Ca10ZnCdO12 (C2/m) was studied in revPBE+D3(BJ), where its energy of mixing from Ca5ZnO6 and Ca5CdO6 in the P2/m structure equals 1.731 meV/atom. Within SCAN, In2Ga2AlAs5 (Cm) is found to have a computed band gap of 0.50 eV. A neutral Mo interstitial in WMoS4 (P-3m1) (48-atom cell, from the pure elements) was studied in PBE+D3(BJ), where its defect formation energy equals 2.35 eV. A sheet of MoW2S3Te3 was studied in optB86b-vdW (remark: doubtful), where its electron affinity equals 4.73 eV. Ni substituting for Cr in InCrO3 (R3c) (1 in 8) was studied in GGA-PBEsol, where its lattice constant a equals 5.253 Å, its lattice constant c equals 13.60 Å, its mean distance from the doped site to its 6 nearest neighbours equals 2.060 Å and its change in volume per atom equals -0.344 %. Sn substituting for Mg in Li2Mg (Cmcm) (1 in 12) was studied in PBE+D3(BJ), where its density of states within about 0.4 eV of the Fermi level equals 0.445 states/eV per atom. Within r2SCAN+SOC, MoAg (P21/m) is found to have a density of states within about 0.2 eV of the Fermi level of 0.488 states/eV per atom. The (11-20) face of rhombohedral LN (R3c) (10.3 Å thick film) was studied in GGA-PBEsol, where its ionization potential equals 6.99 eV. Within HSEsol, Sn2GeSi (R3m) is found to have a computed band gap of 0.49 eV. A neutral Te vacancy in Li2Cu2SeTe (P4mm) (24-atom supercell, elemental reference states) was studied in GGA-PBEsol, where its defect formation energy equals 1.99 eV. The (1 1 0) face of CdZnO2 (P4/mmm) (6.8 Å thick film) was studied in GGA-PBEsol, where its surface energy equals 0.53 J/m². A neutral Ti vacancy in TiSiC2 (R3m) (28-atom simulation cell) was studied in GGA-PBE (remark: doubtful), where its net spin moment of the cell equals 2 μB. Al4As3P (P-43m) was studied in GGA-PBEsol, where its Vickers hardness (empirical estimate) equals 6.152 GPa, its longitudinal speed of sound in a polycrystal equals 6.203 km/s, its transverse speed of sound in a polycrystal equals 3.471 km/s and its elastic Debye temperature equals 408.6 K. Within GGA-PBE, Cd on the Al site in In2AlSb3 (I-4m2) (1 out of 5) is found to have a computed gap between filled and empty levels of 0.000 eV. CuVSSe (Pmm2) was studied in GGA-PBEsol, where its energy of formation equals -0.44 eV per atom. A neutral W vacancy in TaWS3Te (P3m1) (24-atom cell, from the pure elements) was studied in PBE+D3(BJ), where its defect formation energy equals 3.27 eV. The (100) surface of CrCTe (Pmn21) (8.5 Å film) was studied in AM05, where its density of states within about 0.2 eV of the Fermi level equals 0.394 states/eV per atom, its spin polarisation near the Fermi level equals 72.21 % and its largest spin moment on one atom equals 2.216 μB. In3P2As (P3m1) was studied in r²SCAN, where its computed widest gap near the Fermi level equals 0.844 eV and its computed gap between filled and empty levels equals 0.844 eV. Within GGA-PBE, the (0 1 0) face of GaAlN2 (Cm) (6.3 Å thick film) is found to have an electron affinity of 3.64 eV. Bi on the Se site in manganese(II) selenide (R-3m) (1 out of 14) was studied in GGA-PBEsol, where its lattice constant a equals 3.758 Å, its lattice constant c equals 9.211 Å, its mean distance from the doped site to its 6 nearest neighbours equals 2.840 Å and its change in volume per atom equals 1.083 %. Within GGA-PBEsol, HfWO4 (Cmmm) (remark: without LO-TO splitting) is found to have a top optical phonon of 739 cm⁻¹. Within GGA-PBEsol, Cl on the S site in sulvanite-type copper tantalum sulfide (12.5% Cl doping) (remark: doubtful: the moment doesn't fit the electron count, so bands are partly filled on this k-mesh) is found to have a net spin moment of the cell of 0.724 μB and a largest spin moment on one atom of 0.263 μB. Within DFT-LDA, the (110) surface of ThSiO4 (I41/amd) (12.6 Å film) (remark: doubtful: it includes the strain energy of another functional's geometry) is found to have a surface energy of 1.36 J/m². Within GGA-PBEsol, the (1 0 0) face of D023 zirconium trialuminide (8.0 Å thick film) is found to have a mean distance to the nearest neighbour of 2.813 Å, a distance between the film's outermost nuclei of 6.289 Å and a shortest distance between two atoms of 2.774 Å.